Formula  Symmetry  Case  Functional  Work function Φ [eV]
In4 La5 Sr1  P4/mmm, #123  (110) facet, 11.0 Å film  r2SCAN meta-GGA  2.99
La2AuCu  Pmn21  (100) surface, 9.3 Å film  r2SCAN meta-GGA  3.09